First-principles data

According to r2SCAN meta-GGA, VMoNi4 (Pmmn) (2 + 2 superlattice) has an avg. distance from Mo to its 12 NNs of 2.546 Å. According to DFT (PBEsol), intermetallic Sc4Co3Ga (P4/mmm) has a net magnetic moment μ of 0.09 μB/atom. At the HSE06 hybrid DFT level, ScGaInAlN4 (Pm) (superlattice, 1/1 stacking) (remark: doubtful: the cells may differ in a second way, such as a distortion that only some of them made, so their differences needn't come from the stated change) shows a theoretical electronic band gap of 2.83 eV. At the HSE06 hybrid DFT level, FeCoRuGe (F-43m) (1 + 1 superlattice) shows a theoretical electronic band gap of 0.00 eV.